Crystal	Space group	System	Method	Remark	Specific surface energy [J/m2]
MoSi2	Pnma	(001) surface, 4.2 Å film	BLYP	doubtful: it includes the strain energy of another functional's geometry	2.01
Nb$_2$Hf$_3$C$_3$N$_2$	I4/mmm	(110) face, 9.0 Å thick film	PBEsol	-	1.70